Simulation summary

iridium germanide IrGe (space group Pnma, orthorhombic), pressurized to 6 GPa / DFT-PBEsol / R(589 nm) 42.88 % / index of refraction n for 589 nm light 3.752 / k at 589 nm 1.922 / index of refraction n for 193 nm light 2.448 / k at 193 nm 2.571
vanadium arsenide VAs (space group I4₁md, tetragonal) / DFT-PBEsol / R(589 nm) 48.24 % / index of refraction n for 589 nm light 3.437 / index of refraction n for 193 nm light 1.489 / k at 193 nm 2.772
B2 NiTi (space group Pm3̄m, cubic), pressurized to 4 GPa / r2SCAN-L / R(589 nm) 36.53 % / index of refraction n for 589 nm light 3.426 / k at 589 nm 1.415 / index of refraction n for 193 nm light 1.062 / k at 193 nm 1.790
Mg₂SiS₄ (space group P3̄m1, trigonal) / HSE06+BSE / R(589 nm) 16.52 % / index of refraction n for 589 nm light 2.370
MgGaB4 (space group Immm) / DFT-r2SCAN / R(589 nm) 62.00 % / index of refraction n for 589 nm light 2.890 / k at 589 nm 3.910 / index of refraction n for 193 nm light 2.754 / k at 193 nm 1.845
WC-type RuB / SOGGA / R(589 nm) 44.48 % / index of refraction n for 589 nm light 3.656 / k at 589 nm 2.159 / index of refraction n for 193 nm light 2.372 / k at 193 nm 2.021
As (space group Pm3̄m, cubic) / mTASK (remark: doubtful: the k-mesh, or the interpolation on it, may be too coarse) / R(589 nm) 91.09 % / index of refraction n for 589 nm light 1.294 / k at 589 nm 7.271 / index of refraction n for 193 nm light 0.148 / k at 193 nm 1.786; vs expt.: As (grey amorphous): refractive index = 3.35 (at 800 nm)
strontium magnesium tin selenide SrMgSn₂Se₄ (space group Cmmm, orthorhombic), under biaxial strain of +3% in the (100) plane / WC / R(589 nm) 51.82 % / index of refraction n for 193 nm light 1.451 / k at 193 nm 1.913